Calculated properties

Within PBEsol+DMFT, Zr6RuTe2 [P31m] is found to have a maximum dynamically screened moment of a d shell in the paramagnetic state of 0.000 μB and a largest instantaneous d-shell moment m_inst of 1.517 μB. Within PBEsol+DMFT, CaNiAgGe(100) surface [P4/nmm] (film thickness 3.9 Å) is found to have a maximum dynamically screened moment of a d shell in the paramagnetic state of 0.042 μB, a largest instantaneous d-shell moment m_inst of 0.978 μB and a mass enhancement factor of 1.075. Within PBEsol+DMFT, Ir substituting for Pt (site 2 of 2) in Ti2MnFePt2Ga2 [P-4m2] (1 in 8) is found to have a maximum dynamically screened moment of a d shell in the paramagnetic state of 3.050 μB and a largest instantaneous d-shell moment m_inst of 3.306 μB. Within PBEsol+DMFT, a Ti-for-Hg substitution (Ti_Hg) in Cu₂HgSnTe₄ [I4̄2m] (1 in every 4 substituted) is found to have a maximum dynamically screened moment of a d shell in the paramagnetic state of 1.622 μB and a largest instantaneous d-shell moment m_inst of 2.120 μB. MnAu₄Ag(101) surface [P4/mmm] (film thickness 6.3 Å) was studied in PBEsol+DMFT (remark: not the ground state), where its maximum dynamically screened moment of a d shell in the paramagnetic state equals 4.096 μB and its largest instantaneous d-shell moment m_inst equals 4.161 μB. Within PBEsol+DMFT, Ti₂Cr₂Al₇Ga₅ [I4̄2m] is found to have a maximum dynamically screened moment of a d shell in the paramagnetic state of 1.659 μB, a largest instantaneous d-shell moment m_inst of 2.499 μB and a mass enhancement factor of 3.674. ScNi2P2 [P-3m1] was studied in PBEsol+DMFT, where its maximum dynamically screened moment of a d shell in the paramagnetic state equals 0.081 μB and its largest instantaneous d-shell moment m_inst equals 1.020 μB. A Fe-for-Al substitution (Fe_Al) in Ca₄Al₆O₁₃ (tetracalcium trialuminate) [I4̄3m] (1 in every 12 substituted) was studied in PBEsol+DMFT, where its maximum dynamically screened moment of a d shell in the paramagnetic state equals 4.679 μB and its largest instantaneous d-shell moment m_inst equals 4.708 μB. Within PBEsol+DMFT, rock-salt CrN [Fm-3m] (remark: not the ground state) is found to have a maximum dynamically screened moment of a d shell in the paramagnetic state of 2.642 μB and a largest instantaneous d-shell moment m_inst of 2.897 μB. Within PBEsol+DMFT, a Cd-for-Mn substitution (Cd_Mn) in AlB2-type manganese diboride (1 in every 8 substituted) is found to have a maximum dynamically screened moment of a d shell in the paramagnetic state of 2.576 μB and a largest instantaneous d-shell moment m_inst of 3.025 μB. Within PBEsol+DMFT, Fe₄CoSi [P4/mmm] is found to have a maximum dynamically screened moment of a d shell in the paramagnetic state of 2.402 μB and a largest instantaneous d-shell moment m_inst of 2.674 μB. Within PBEsol+DMFT, a S-for-Se substitution (S_Se) in NiSeO₄ (nickel selenate) [Cmcm] (1 in every 6 substituted) is found to have a maximum dynamically screened moment of a d shell in the paramagnetic state of 1.874 μB and a largest instantaneous d-shell moment m_inst of 1.911 μB. RuCoCu4Au3 [Imm2] was studied in PBEsol+DMFT, where its maximum dynamically screened moment of a d shell in the paramagnetic state equals 1.519 μB, its largest instantaneous d-shell moment m_inst equals 1.820 μB and its mass enhancement factor equals 3.378. A Ni-for-Fe substitution (Ni_Fe) in Sr₂FeGa₃ [P6₃/mmc] (1 in every 6 substituted) was studied in PBEsol+DMFT (remark: not the ground state), where its maximum dynamically screened moment of a d shell in the paramagnetic state equals 1.711 μB and its largest instantaneous d-shell moment m_inst equals 2.272 μB. Co substituting for Ge in L12 Mn3Ge [Pm-3m] (1 in 8) was studied in PBEsol+DMFT, where its maximum dynamically screened moment of a d shell in the paramagnetic state equals 2.970 μB and its largest instantaneous d-shell moment m_inst equals 3.285 μB. Within PBEsol+DMFT, RuNi₅(010) surface [Pmmn] (film thickness 11.2 Å) is found to have a maximum dynamically screened moment of a d shell in the paramagnetic state of 0.423 μB, a largest instantaneous d-shell moment m_inst of 1.594 μB and a mass enhancement factor of 1.927.